With DFT-r2SCAN, we obtain for Nb in contact with GaSb(110) a γ<sub>int</sub> of 0.57 J/m^2.

With DFT-r2SCAN, we obtain for PtAl<sub>2</sub> in contact with 6H-SiC(0001) a γ<sub>int</sub> of 2.03 J/m^2.

With DFT-r2SCAN, we obtain for Mo<sub>3</sub>Ga in contact with CdS(000-1) a γ<sub>int</sub> of 1.12 J/m^2.

Calculations on HfOs on ZnO(000-1) with DFT-r2SCAN yield a γ<sub>int</sub> of -0.70 J/m^2.